Simulation summary

Al4PAs3 [No. 25], ε_[001] = -4.5%, uniaxial by GFN1-xTB (tight binding) -> total energy per atom referenced to zero strain 6.574 meV per atom, uniaxial normal stress (compression negative) -1.989 GPa
NiHf6Ge2 [No. 189] by PET-OMat-S (machine-learned potential) -> incompressibility 127 GPa
GaAl2N3 [P4/nmm], -1.2% biaxial strain in the (110) plane by PBEsol -> total energy per atom referenced to zero strain 3.660 meV per atom, mean in-plane normal stress in the tension-positive convention -5.661 GPa
SnMg2Cs2Te4 [No. 12] by HSE06 -> formation energy per atom -0.97 eV/atom
ZnNiPtTi [No. 119], ε_[100] = -0.75%, uniaxial by LDA -> atomic volume 13.0 A^3/atom
Nb3MoRu2 [Cmmm], -1.5% biaxial strain in the (001) plane by PET-MAD-S 1.6 (machine-learned potential) (remark: without LO-TO splitting) -> top zone-centre optical mode 239 cm^-1
K2Rb3CsAs2 [No. 156], ε_[0001] = -2%, uniaxial by PBEsol -> total energy per atom referenced to zero strain 1.252 meV per atom, uniaxial normal stress (compression negative) -0.517 GPa
L12-ordered CoNi3 by r2SCAN -> magnetization M 1.03 μB per atom; vs experimental value: Co0.25Ni0.75 (alloy, Fm-3m): saturation moment per atom = 0.89 μB